LDA predicts that ordered Ta<sub>0.75</sub>Nb<sub>0.25</sub>C (space group C2/m) (under uniaxial strain of -0.8% in the [010] direction) has a density of states within about 0.2 eV of the Fermi level of 0.343 states/eV per atom.
rSCAN gives TaNbCN (space group R3m) a density of states within about 0.2 eV of the Fermi level of 0.272 states/eV per atom and a mean Fermi velocity of 8.136 10⁵ m/s.